Calculated properties

crystal  symmetry  theory  electron effective mass m* [m_0]
lanthanum scandium selenide (La3ScSe6)  Pnnm  r2SCAN+rVV10  0.50
GeLiNdO4  Pbcn  r²SCAN  0.49
Cs2KCmF6  P-1  r²SCAN  26.00
barium lead sulfide (BaPb4S5)  Immm  r2SCAN+rVV10  0.48
neodymium promethium aluminum oxide (NdPmAl2O6)  Imm2  r²SCAN  0.58
NaH  Pm-3m  r²SCAN  0.46
CrP2RbS4Se3  C2  r2SCAN+rVV10  3.90
N2SeZr2  P6_3/mmc  r²SCAN  0.43
lithium gold oxide (Li3AuO2)  P4_2/mnm  r²SCAN  1.30
sodium lithium vanadium bromide (NaLiVBr6)  C2  r2SCAN+U+rVV10  2.50
F7H12N5ORuSi  Pc  r2SCAN+rVV10  38.00
MnH2F6  C2/c  r2SCAN+U+rVV10  28.00
lithium rhodium plutonium sulfide (Li3Rh2PuS6)  C2/m  r²SCAN  1.50
potassium lithium iron chloride (K2LiFeCl6)  Fm-3m  r2SCAN+U  8.90
C10H18AgN3O6  P-1  r2SCAN+rVV10  41.00
C16H22N8O  C2  r2SCAN+rVV10  3.30